First-principles data

Calculations on Zr dopant on the Hf site at the 180° (110) domain wall in orthorhombic Pca2_1 HfO2 (reversed-tetragonal wall with registered polar layers, Q = 0, defect located at (0, 0, 0) in the non-polar parent's cell, one defect per 73 Å² of domain wall) with r2SCAN+rVV10 (remark: not checked against measurements) yield an Eb to the domain wall (positive if attractive) of 0.001 eV and a magnitude of ΔE between the domains on either side of the wall of 0.001 eV.

With LDA on r2SCAN+rVV10 geometries, we obtain for F substituting for O at the 180° domain wall on (100) in tetragonal BaTiO3 (coherently strained on SrTiO3, defect in the +1 charge state at (0.5, 0.5, 0) of the non-polar reference cell, areal defect density on the wall 1/65 Å⁻²) (remark: not checked against measurements; the defect partly reverses its neighbours; uncorrected for its images' field, which can attract the wall) an Eb to the domain wall (positive if attractive) of 0.034 eV and a magnitude of ΔE between the domains on either side of the wall of 0.000 eV.